Computed values

crystal & space group & system & theory & static dielectric constant & lab value \\
\hline
cubic SrHfO3 & - & at 10 GPa & BLYP & 190 & SrHfO3 (Pnma) at ambient pressure: static permittivity 19 (approximate value) \\
rhombohedral In2Al3As3P2 & R3m, #160 & at 4.5 GPa & GGA-PBEsol & 12 & - \\
cubic Sr2RuH6 (strontium ruthenium hydride) & Fm-3m, #225 & - & r²SCAN & 10 & - \\
hexagonal FrYO2 (francium yttrium oxide) & P63/mmc, #194 & - & r²SCAN & 18 & - \\